First-principles data

ZrS3 (zirconium trisulfide) (P2_1/m), +1% uniaxial strain along [100] by r2SCAN+D3(BJ) -> lowest zone-centre optic mode frequency (negative when imaginary) 82.95 cm^-1
In5Ga3Sb8 (I-4m2) by GGA-PBEsol -> polycrystalline shear modulus in the Voigt-Reuss-Hill approximation 22.05 GPa, VRH Young's modulus 56.88 GPa, frequency of the highest optical mode at Γ in the computed cell 198.6 cm^-1, formation energy referenced to the F-43m phases of InSb and GaSb 14.66 meV per atom, Poisson's ratio νH in the Hill approximation 0.290, Vickers hardness (empirical model) 3.329 GPa
CoNiAgIr (Pmm2), +0.5% uniaxial strain along [010] by LDA -> net magnetic moment μ 0.63 μB/atom
Hg2AsI2 (P-1), on the lattice of Hg2SbI2 by PET-OMat-S+D3(BJ) (machine-learned potential) (remark: without LO-TO splitting) -> highest-frequency Γ mode without LO–TO splitting 225 cm^-1
Ti2YS (R3m) by r2SCAN+SOC -> volume 20.4 Å³/atom
Na2CaSnSTe3 (Cm) by GGA-PBEsol -> formation energy per atom -0.78 eV per atom
Hf2ZrRh (P4/mmm) by r²SCAN (remark: without LO-TO splitting) -> highest-frequency Γ mode without LO–TO splitting 185 cm^-1
GaAlBP3 (Imm2) by HSE -> theoretical band gap 1.54 eV